formula & symmetry & case & functional & work function [eV] \\
\hline
LaRhGe & I4$_{1}$md, No. 109 & (110) surface, 4.6 Å film & HISS+SOC & 3.10 \\
Hf4C2AsSe & P-6m2 & (11-20) surface, 6.8 Å film & r²SCAN & 3.84 \\
PdAuAl$_{4}$ & - & (101)-oriented film, about 14 Å thick ({111} on the underlying cubic axes) & r²SCAN & 4.40 \\
W2RuNi2Si4 & P3m1 & (11-20) surface, 7.8 Å film & WC & 4.54 \\